Calculated properties

Sr2CuReN4 (P2_1/m) was studied in DFT-r2SCAN, where its nearest neighbours (Re–N) equals 1.79 Å, its nearest neighbours (Cu–N) equals 1.94 Å and its nearest neighbours (Sr–N) equals 2.60 Å. Fe5IrSi2 (P-4m2) was studied in DFT-r2SCAN, where its nearest neighbours (Fe–Fe) equals 2.42 Å, its nearest neighbours (Fe–Si) equals 2.46 Å and its nearest neighbours (Ir–Si) equals 2.49 Å.